Computed values

LiVHP<sub>2</sub>O<sub>8</sub> in #4 by r2SCAN+U shifted to the HSE06 gap -> refractive index n (λ → ∞) 1.85, high-frequency dielectric constant 3.41, RI at 589 nm 1.91, long-wavelength birefringence 0.173, 589 nm birefringence 0.213, direct absorption onset at α = 1 μm⁻¹ 2.98 eV
Y3TcO7 in C2221 by DFT-r2SCAN -> magnetization M 0.0 μB/atom
VCaCs<sub>2</sub>Br<sub>6</sub> in #166 by r2SCAN+U+rVV10 -> in-plane (ab) hole effective mass 14 m_0
SbP<sub>4</sub>O<sub>12</sub> in #4, Mössbauer hyperfine parameters of 121Sb by DFT-r2SCAN -> δ(Sb) relative to InSb -2.20 mm/s, Sb quadrupole coupling constant 5.41 mm/s, EFG tensor eigenvalue V<sub>zz</sub> for Sb -12.3 ×10²¹ V/m², EFG asymmetry parameter η at the Sb site 0.15
Au<sub>2</sub>Sc<sub>6</sub>ON in #225 by DFT-r2SCAN -> formation energy per atom -1.5 eV atom⁻¹
PbAl<sub>5</sub>Ba<sub>5</sub> in #187 by DFT-r2SCAN -> Ba 5p orbital occupancy per atom 6.0, occupied Ba 5p band centre relative to E<sub>F</sub> -14.08 eV, Al 3p orbital occupancy per atom 2.6, occupied Al 3p band centre relative to E<sub>F</sub> -2.14 eV, Pb 6s orbital occupancy per atom 1.8, occupied Pb 6s band centre relative to E<sub>F</sub> -7.68 eV
V<sub>3</sub>Te<sub>4</sub>Se<sub>2</sub> in #12 by r2SCAN+rVV10 -> electronic density of states N(E<sub>F</sub>) with SO coupling 0.37 per eV per atom
cubic CPbTm3 in Pm-3m, No. 221 by DFT-r2SCAN -> reflectivity at 450 nm 41 %, reflectivity at 550 nm 47 %, reflectivity at 633 nm 46 %, reflectivity at 650 nm 46 %
Ag<sub>5</sub>Cu<sub>3</sub>P<sub>4</sub>O<sub>16</sub> in #15 by DFT-r2SCAN -> magnetization M 0.0 μB/atom
AlFe<sub>2</sub>Ca in #51 by DFT-r2SCAN -> EFG tensor eigenvalue V<sub>zz</sub> for Ca 1.15 ×10²¹ V/m², EFG asymmetry parameter η at the Ca site 0.41, size of the Ca NMR quadrupolar coupling C<sub>Q</sub> 1.13 MHz, highest pure quadrupole resonance frequency of calcium 0.238 MHz, EFG tensor eigenvalue V<sub>zz</sub> for Al 1.58 ×10²¹ V/m², EFG asymmetry parameter η at the Al site 0.31
RbK5O3 in C2/m by r2SCAN + SOC -> spin-splitting energy ΔE (VB) 0.00 meV, VB spin-splitting coefficient α 0.00 eV Å, SOC-induced conduction-band spin splitting 0.00 meV, conduction band spin splitting parameter α<sub>c</sub> 0.00 eV Å
Ni3PdZn4 in R-3m by DFT-r2SCAN -> average Bader volume per Ni atom 12.3 Å3, average Bader volume per Pd atom 16.2 Å3, average Bader volume per Zn atom 11.2 Å3
RuMgSr<sub>2</sub>O<sub>6</sub> in #225 by DFT-r2SCAN -> Ru 4d orbital occupancy per atom 5.4, occupied Ru 4d band centre relative to E<sub>F</sub> -5.10 eV, O 2p orbital occupancy per atom 5.1, occupied O 2p band centre relative to E<sub>F</sub> -2.78 eV
Mg3Ga4Al2 in C2/m by DFT-r2SCAN -> mean imaginary part of the interband dielectric function from 800 to 2500 nm 37
La<sub>3</sub>NTe<sub>3</sub> in #14 by r2SCAN+rVV10 -> La 5d orbital occupancy per atom 1.8, centroid of the occupied La 5d PDOS (E<sub>VBM</sub> = 0) -2.62 eV, La 4f orbital occupancy per atom 0.2, centroid of the occupied La 4f PDOS (E<sub>VBM</sub> = 0) -1.44 eV, N 2p orbital occupancy per atom 3.8, centroid of the occupied N 2p PDOS (E<sub>VBM</sub> = 0) -1.99 eV
PuNaRbBr<sub>6</sub> in #163 by r2SCAN+rVV10 -> magnitude of the Pu spin magnetic moment with spin-orbit coupling 3.81 μB, total m<sub>s</sub> (with SOC) 3.86 μB per formula unit